Simulation summary

compound	symmetry	case	method	remark	specific surface energy [J m⁻²]
BaMgO₂	Pnma	(010)-oriented surface, film thickness 5.2 Å	r2SCAN	doubtful: it includes the strain energy of another functional's geometry	1.31
Ti₂Pt₂Pd	P4/mbm	(100)-oriented surface, film thickness 10.9 Å	PBEsol	-	2.32
YScN₂	R-3m	(10-10)-oriented surface, film thickness 5.7 Å	PBEsol	-	2.78
Pd₄Au	Immm	(001)-oriented surface, film thickness 13.9 Å	PBEsol	-	2.05
Zr₃SiN	Cmcm	(100)-oriented surface, film thickness 6.9 Å	LDA	doubtful: it includes the strain energy of another functional's geometry	2.57
CsH	P63/mmc	(10-10) surface, 11.2 Å film	HSE06	-	0.16
Pd₇Al₃	C2/m	(110)-oriented surface, film thickness 15.4 Å	LDA	doubtful: it includes the strain energy of another functional's geometry	2.18
Fe₂Co₂Al₇	C2/m	(100)-oriented surface, film thickness 8.9 Å	EAM (force field)	-	1.52